Compound & Space group & System & Method & Remark & Result \\
\hline
beta-N$_4$Si$_3$ & - & nitrogen on the silicon site, total spin moment of 0 μB in the +1 charge state and 1 μB in the 0 charge state & HISS & a lower electronic state was found; the carrier changes its orbital on the way; such barriers missed their lab check, and real ones can be far lower & ΔE$_b$ for hole capture, q = 0 (classical, from potential energy curves along the configuration coordinate) 0.02 eV \\
gas-phase dissociation GeH3(vinyl) → GeH2(vinyl) + H & - & - & PBE0-D3(BJ)//ωB97X-D3(BJ) & not checked against measurements & 0 K bond dissociation energy 3.37 eV \\
an isolated pair of neutral Nb and La atoms & - & lowest electronic state found, spin-unrestricted & scalar-relativistic MP2 & unlike r2SCAN's & net number of unpaired spins at a separation of 1.2 Å 0.00; net number of unpaired spins at a separation of 1.4 Å 2; net number of unpaired spins at a separation of 1.5 Å 2; net number of unpaired spins at a separation of 1.6 Å 2; net number of unpaired spins at a separation of 1.8 Å 2 \\
zinc-blende InAs & F-43m & interstitial F, charge -1, no free-carrier scattering & PBEsol (partly with r²SCAN force constants) + T-matrix and Boltzmann transport & the same calculation in r2SCAN missed its lab check on dopants that give free carriers; the defect's scattering is probably a little low; the host's gap nearly or wholly closes in this functional & defect concentration at which κ$_{latt}$(300 K) is 10% below its defect-free value 2e+19 cm^-3; defect concentration at which κ$_{latt}$(300 K) is 50% below its defect-free value 4e+20 cm^-3 \\